Calculated properties

* monoclinic ordered Si0.5Ge2.5C2 (Cm, monoclinic): PET-OMat-S (machine-learned potential) Hill shear modulus 108.6 GPa, polycrystalline Young's modulus (Hill) 258.5 GPa, Γ-point frequency of the computational cell's topmost phonon branch 742.4 cm-1, mixing enthalpy with respect to Imm2 Ge3C2 and Imm2 Si3C2 -20.41 meV per atom, Voigt-Reuss-Hill Poisson ratio ν_VRH 0.190, hardness (Vickers, empirical estimate) 16.40 GPa
* tetragonal Pt2Cu3 (P4/mmm, tetragonal): EAM (force field) (remark: doubtful: it relaxed to a cell whose proportions differ from the given one's by over 8%) Hill shear modulus 48.74 GPa, polycrystalline Young's modulus (Hill) 133.0 GPa, elastic tensor component C11 239.8 GPa, elastic tensor component C12 105.1 GPa, elastic tensor component C13 147.6 GPa, elastic tensor component C33 191.8 GPa
* orthorhombic Fr3KBr3Cl (Amm2, orthorhombic): r2SCAN meta-GGA Hill shear modulus 5.56 GPa, polycrystalline Young's modulus (Hill) 14.55 GPa, mixing enthalpy with respect to Cmmm Fr3KBr4 and Cmmm Fr3KCl4 5.860 meV per atom, Voigt-Reuss-Hill Poisson ratio ν_VRH 0.309, aggregate compressional wave velocity V_P 2.145 km s⁻¹, S-wave velocity of the polycrystalline material 1.127 km s⁻¹
* SrCa4O5 (C2/m): SevenNet-0 (machine-learned potential) Hill shear modulus 64.11 GPa, polycrystalline Young's modulus (Hill) 157.3 GPa, Voigt-Reuss-Hill Poisson ratio ν_VRH 0.227, aggregate compressional wave velocity V_P 7.033 km s⁻¹, S-wave velocity of the polycrystalline material 4.181 km s⁻¹, Debye temperature (elastic) 560.8 K
* hexagonal Ca3Ag3AsSb2 (P-62m, hexagonal): PET-OMat-S (machine-learned potential) Hill shear modulus 26.65 GPa, polycrystalline Young's modulus (Hill) 67.73 GPa, elastic tensor component C11 82.10 GPa, elastic tensor component C12 35.00 GPa, elastic tensor component C13 31.47 GPa, elastic tensor component C33 83.22 GPa
* MnHfAs2 (P-3m1): PET-OMat-S (machine-learned potential) Hill shear modulus 49.33 GPa, polycrystalline Young's modulus (Hill) 120.9 GPa, elastic tensor component C11 133.9 GPa, elastic tensor component C12 47.15 GPa, elastic tensor component C13 50.35 GPa, elastic tensor component C33 102.2 GPa
* CdSr2Ca2O5 (Cm): SevenNet-l3i5 (machine-learned potential) Hill shear modulus 50.28 GPa, polycrystalline Young's modulus (Hill) 127.8 GPa, Γ-point frequency of the computational cell's topmost phonon branch 438.9 cm-1, mixing enthalpy with respect to C2/m CdSr4O5 and C2/m CdCa4O5 18.07 meV per atom, Voigt-Reuss-Hill Poisson ratio ν_VRH 0.271, aggregate compressional wave velocity V_P 5.759 km s⁻¹
* Ti3MoGa2 (P4/mmm): SevenNet-0 (machine-learned potential) Hill shear modulus 20.76 GPa, polycrystalline Young's modulus (Hill) 59.09 GPa, elastic tensor component C11 146.0 GPa, elastic tensor component C12 128.9 GPa, elastic tensor component C13 111.4 GPa, elastic tensor component C33 156.8 GPa
* tetragonal HfTiAs (I4/mmm, tetragonal): PET-OMAD-S (machine-learned potential) Hill shear modulus 63.38 GPa, polycrystalline Young's modulus (Hill) 164.4 GPa, Voigt-Reuss-Hill Poisson ratio ν_VRH 0.297, aggregate compressional wave velocity V_P 4.709 km s⁻¹, S-wave velocity of the polycrystalline material 2.531 km s⁻¹, Debye temperature (elastic) 328.1 K
* TiO (Fm-3m): MACE-MPA-0 (machine-learned potential) Hill shear modulus 70.86 GPa, polycrystalline Young's modulus (Hill) 191.8 GPa, elastic tensor component C11 351.3 GPa, elastic tensor component C12 150.9 GPa, elastic tensor component C44 56.03 GPa, Voigt-Reuss-Hill Poisson ratio ν_VRH 0.353
* Zn3SSeTe (Imm2): PET-OMat-S (machine-learned potential) Hill shear modulus 26.14 GPa, polycrystalline Young's modulus (Hill) 67.55 GPa, Voigt-Reuss-Hill Poisson ratio ν_VRH 0.292, aggregate compressional wave velocity V_P 4.240 km s⁻¹, S-wave velocity of the polycrystalline material 2.298 km s⁻¹, Debye temperature (elastic) 263.6 K
* rhombohedral InGaNAs (R3m, rhombohedral): PET-OMat-S (machine-learned potential) Hill shear modulus 27.78 GPa, polycrystalline Young's modulus (Hill) 73.88 GPa, elastic tensor component C11 104.9 GPa, elastic tensor component C12 57.07 GPa, elastic tensor component C13 42.95 GPa, elastic tensor component C33 161.1 GPa
* monoclinic CsCuTiSe3 (P21/m, monoclinic): DFT (PBEsol) Hill shear modulus 19.30 GPa, polycrystalline Young's modulus (Hill) 48.93 GPa, Γ-point frequency of the computational cell's topmost phonon branch 292.4 cm-1, median optical transition energy 2.418 eV, Voigt-Reuss-Hill Poisson ratio ν_VRH 0.267, aggregate compressional wave velocity V_P 3.373 km s⁻¹
* tetragonal Mg4RhCu (I422, tetragonal): PET-MAD-S 1.6 (machine-learned potential) Hill shear modulus 27.71 GPa, polycrystalline Young's modulus (Hill) 72.58 GPa, elastic tensor component C11 89.89 GPa, elastic tensor component C12 68.12 GPa, elastic tensor component C13 34.94 GPa, elastic tensor component C33 115.6 GPa
* monoclinic ordered In0.5Ga1.5Te5 (Cm, monoclinic): PET-OMAD-S+D3(BJ) (machine-learned potential) Hill shear modulus 15.68 GPa, polycrystalline Young's modulus (Hill) 40.24 GPa, Γ-point frequency of the computational cell's topmost phonon branch 239.9 cm-1, mixing enthalpy with respect to Cmc21 Ga2Te5 and Cmc21 In2Te5 6.165 meV per atom, Voigt-Reuss-Hill Poisson ratio ν_VRH 0.283
* monoclinic ordered Cd0.6Zn0.2Hg0.2Se0.2Te0.8 (Pm, monoclinic): PET-MAD-S 1.6 (machine-learned potential) Hill shear modulus 15.03 GPa, polycrystalline Young's modulus (Hill) 40.24 GPa, Γ-point frequency of the computational cell's topmost phonon branch 184.7 cm-1, mixing enthalpy with respect to R3m Cd3Hg2SeTe4 and R3m Cd3Zn2SeTe4 -2.078 meV per atom, Voigt-Reuss-Hill Poisson ratio ν_VRH 0.338, aggregate compressional wave velocity V_P 3.179 km s⁻¹
* rhombohedral MgSc2MnO6 (R-3, rhombohedral): CHGNet 0.3.0 (machine-learned potential) Hill shear modulus 58.23 GPa, polycrystalline Young's modulus (Hill) 149.9 GPa, elastic tensor component C11 243.2 GPa, elastic tensor component C12 111.7 GPa, elastic tensor component C13 58.68 GPa, elastic tensor component C33 156.1 GPa
* V4Cr5 (C2/m): SevenNet-l3i5 (machine-learned potential) Hill shear modulus 59.51 GPa, polycrystalline Young's modulus (Hill) 164.8 GPa, Γ-point frequency of the computational cell's topmost phonon branch 304.6 cm-1, Voigt-Reuss-Hill Poisson ratio ν_VRH 0.384, aggregate compressional wave velocity V_P 6.750 km s⁻¹, S-wave velocity of the polycrystalline material 2.926 km s⁻¹
* Ba6RuPtPd8Au8 (P2): PET-OMat-S (machine-learned potential) Hill shear modulus 29.75 GPa, polycrystalline Young's modulus (Hill) 79.38 GPa, Γ-point frequency of the computational cell's topmost phonon branch 176.2 cm-1, mixing enthalpy with respect to P2 Ba3PtPd4Au4 and P2 Ba3RuPd4Au4 -2.829 meV per atom, Voigt-Reuss-Hill Poisson ratio ν_VRH 0.334, aggregate compressional wave velocity V_P 3.282 km s⁻¹
* Pd3Pt9Al4 (Amm2): PET-OMat-S (machine-learned potential) Hill shear modulus 67.99 GPa, polycrystalline Young's modulus (Hill) 182.9 GPa, Γ-point frequency of the computational cell's topmost phonon branch 302.5 cm-1, mixing enthalpy with respect to P4/mbm Pt3Al and P4/mbm Pd3Al -4.814 meV per atom, Voigt-Reuss-Hill Poisson ratio ν_VRH 0.345, aggregate compressional wave velocity V_P 4.360 km s⁻¹
* Ru2GeSi (Fm-3m): PET-OMat-S (machine-learned potential) Hill shear modulus 95.32 GPa, polycrystalline Young's modulus (Hill) 250.6 GPa, elastic tensor component C11 440.9 GPa, elastic tensor component C12 117.8 GPa, elastic tensor component C44 65.97 GPa, Voigt-Reuss-Hill Poisson ratio ν_VRH 0.315
* Ba2MgGa2As4 (C2/m): SevenNet-0 (machine-learned potential) Hill shear modulus 15.02 GPa, polycrystalline Young's modulus (Hill) 39.79 GPa, Γ-point frequency of the computational cell's topmost phonon branch 223.4 cm-1, Voigt-Reuss-Hill Poisson ratio ν_VRH 0.325, aggregate compressional wave velocity V_P 3.349 km s⁻¹, S-wave velocity of the polycrystalline material 1.707 km s⁻¹
* rhombohedral ordered In0.75Ga0.25P0.25Sb0.75 (R3m, rhombohedral): MACE-MPA-0 (machine-learned potential) Hill shear modulus 20.12 GPa, polycrystalline Young's modulus (Hill) 52.75 GPa, elastic tensor component C11 79.94 GPa, elastic tensor component C12 32.99 GPa, elastic tensor component C13 26.97 GPa, elastic tensor component C33 85.07 GPa
* orthorhombic LaIrZn (Imma, orthorhombic): PET-OMAD-S (machine-learned potential) Hill shear modulus 28.46 GPa, polycrystalline Young's modulus (Hill) 79.18 GPa, Voigt-Reuss-Hill Poisson ratio ν_VRH 0.391, aggregate compressional wave velocity V_P 3.680 km s⁻¹, S-wave velocity of the polycrystalline material 1.558 km s⁻¹, Debye temperature (elastic) 197.5 K
* monoclinic In3Al2PN3As (Pm, monoclinic): PET-OMAD-S (machine-learned potential) Hill shear modulus 34.66 GPa, polycrystalline Young's modulus (Hill) 91.93 GPa, Γ-point frequency of the computational cell's topmost phonon branch 754.6 cm-1, Voigt-Reuss-Hill Poisson ratio ν_VRH 0.326, aggregate compressional wave velocity V_P 5.160 km s⁻¹, S-wave velocity of the polycrystalline material 2.619 km s⁻¹
* WInO4 (C2/m): PET-OMat-S (machine-learned potential) (remark: doubtful: it relaxed to a cell whose proportions differ from the given one's by over 8%) Hill shear modulus 76.02 GPa, polycrystalline Young's modulus (Hill) 200.2 GPa, Γ-point frequency of the computational cell's topmost phonon branch 770.6 cm-1, Voigt-Reuss-Hill Poisson ratio ν_VRH 0.316, aggregate compressional wave velocity V_P 5.981 km s⁻¹, S-wave velocity of the polycrystalline material 3.100 km s⁻¹
* MnCu5Ge2 (Amm2): SevenNet-0 (machine-learned potential) (remark: not the ground state) Hill shear modulus 11.45 GPa, polycrystalline Young's modulus (Hill) 33.14 GPa, Γ-point frequency of the computational cell's topmost phonon branch 230.3 cm-1, mixing enthalpy with respect to P63/mmc Mn3Ge and P63/mmc Cu3Ge 28.07 meV per atom, Voigt-Reuss-Hill Poisson ratio ν_VRH 0.447, aggregate compressional wave velocity V_P 3.789 km s⁻¹
* orthorhombic BaSe3 (Cmcm, orthorhombic): PET-OMat-S (machine-learned potential) Hill shear modulus 5.70 GPa, polycrystalline Young's modulus (Hill) 15.41 GPa, Voigt-Reuss-Hill Poisson ratio ν_VRH 0.351
* tetragonal Hf2PdCu (P4/mmm, tetragonal): PET-MAD-S 1.6 (machine-learned potential) Hill shear modulus 25.93 GPa, polycrystalline Young's modulus (Hill) 73.14 GPa, elastic tensor component C11 154.1 GPa, elastic tensor component C12 138.9 GPa, elastic tensor component C13 126.5 GPa, elastic tensor component C33 140.5 GPa
* tetragonal FeCoZn (I4mm, tetragonal): PET-OMat-S (machine-learned potential) Hill shear modulus 53.25 GPa, polycrystalline Young's modulus (Hill) 142.2 GPa, elastic tensor component C11 162.4 GPa, elastic tensor component C12 131.0 GPa, elastic tensor component C13 134.2 GPa, elastic tensor component C33 172.2 GPa
* triclinic In4HfSn2O12 (P1, triclinic): MACE-MPA-0 (machine-learned potential) Hill shear modulus 63.08 GPa, polycrystalline Young's modulus (Hill) 168.2 GPa, Γ-point frequency of the computational cell's topmost phonon branch 666.7 cm-1, mixing enthalpy with respect to P1 In4Sn3O12 and P1 In4Hf3O12 1.887 meV per atom, Voigt-Reuss-Hill Poisson ratio ν_VRH 0.333, aggregate compressional wave velocity V_P 5.832 km s⁻¹
* Ba2Sn3PbTe6 (Cm): PET-MAD-S 1.6 (machine-learned potential) Hill shear modulus 20.22 GPa, polycrystalline Young's modulus (Hill) 51.09 GPa, Γ-point frequency of the computational cell's topmost phonon branch 125.9 cm-1, mixing enthalpy with respect to P-3m1 BaPb2Te3 and P-3m1 BaSn2Te3 1.480 meV per atom, Voigt-Reuss-Hill Poisson ratio ν_VRH 0.263, aggregate compressional wave velocity V_P 3.221 km s⁻¹